Calculated properties

* NbAs (I41md), freestanding 0.68 nm thick membrane with (112) surface orientation, made, thickness: 6 atomic layers, non-equivalent faces, top termination: Nb, top-side adsorbate: Cl (ordered, 3.2 atoms/nm²), T = 300 K, J ∥ [11-1]: r²SCAN (remark: not checked against measurements; magnetic here, unlike the bulk, perhaps spuriously; functionals differ widely on its moments; very sensitive to the Fermi level) width-normalised Sharvin conductance GSh/W 0.512 G₀/nm, ballistic electrical conductance divided by cross-section area 0.0584 ×10¹⁵ S/m², ratio of ballistic conductance per cross-sectional area to that of the bulk 1.97, (σ/τ)/(σ/τ)_bulk at equal constant τ 0.972, majority-spin fraction of the ballistic conductance 80 %